Calculated properties

We ran hybrid DFT (HSE06) on an interstitial N2 molecule in amorphous InGaZnO4 (mean over sites beside voids, Fermi level at the conduction band minimum, against N2 gas) (remark: a learned potential made the glass; not checked against measurements; without dispersion) and found that its formation energy (charge 0) is 1.21 eV.